{"compound": "PAsO4", "space_group": "Pnma, #62", "system": "biaxial ε∥ = -2.4%, (001) plane", "method": "HSE06@PBE", "theoretical VBM–CBM gap [eV]": 6.30}
{"compound": "CaNa4CS", "space_group": "P-6m2, #187", "system": "[11-20]–[0001] shear strain: +4.5%", "method": "DFT (PBEsol)", "theoretical VBM–CBM gap [eV]": 0.00}